Calculated properties

| Formula | Symmetry | Method | Remark | E_f [eV/atom] |
|---|---|---|---|---|
| wolframite indium orthoniobate | - | MS2 | - | -2.43 |
| Tl5In3Zr2Te8 | P1, triclinic | PBEsol | - | -0.41 |
| NiSe4S2F2 | Cm, monoclinic | rev-vdW-DF2 | - | -0.52 |
| Mg4Ag3Ge | R-3m, rhombohedral | HSE06 | doubtful: it includes the strain energy of another functional's geometry | -0.18 |
| Ga2SiSe | I-42d, tetragonal | LDA | doubtful: it includes the strain energy of another functional's geometry | -0.21 |
| SnSbAs2 | R3m, rhombohedral | HSE06 | doubtful: it includes the strain energy of another functional's geometry | 0.08 |
| GaBi2 | I4/mmm | r2SCAN | - | 0.19 |
| Mn2As | F-43m | SevenNet-l3i5 (machine-learned potential) | - | -0.22 |
| Ta2Ni4AlGe5 | I4/mmm | SCAN | doubtful: it includes the strain energy of another functional's geometry | -0.14 |
| Hf5RhSb2 | I4/mcm, tetragonal | r²SCAN+D3(BJ) | doubtful: it includes the strain energy of another functional's geometry | -0.63 |
| Zn3Sn5O8 | P4mm, tetragonal | rVV10 | - | -1.31 |
| Be3CuS4 | P-43m, cubic | LAK | doubtful: it includes the strain energy of another functional's geometry | -0.92 |
| WNi6Cu5 | Cmmm, orthorhombic | r2SCAN | - | 0.04 |
| YScAgCu | P4mm | r2SCAN | - | -0.28 |
| HfGaAl | P4/nmm, tetragonal | PBEsol | - | -0.41 |
| InSn2 | I4/mmm, tetragonal | TM | - | -0.06 |
| PdGa3 | Cmcm, orthorhombic | r²SCAN+SOC | doubtful: it includes the strain energy of another functional's geometry | -0.31 |
| AuAg2In | P-3m1, trigonal | r2SCAN | - | 0.01 |
| Ca3Cu3Ga6Sn2Si | C2, monoclinic | PET-OMAD-S (machine-learned potential) | - | -0.35 |
| InGeTe3 | P-31m, trigonal | LDA | - | -0.15 |
| Ti2CoNiSi2 | Pmc21 | r2SCAN | - | -0.81 |
| Sn6Te5 | C2/m, monoclinic | HSE06 | doubtful: it includes the strain energy of another functional's geometry | -0.10 |
| Sn2GeTe3Se | Cm, monoclinic | r2SCAN | - | -0.17 |
| La3PS2 | C2/m, monoclinic | PBEsol | - | -2.06 |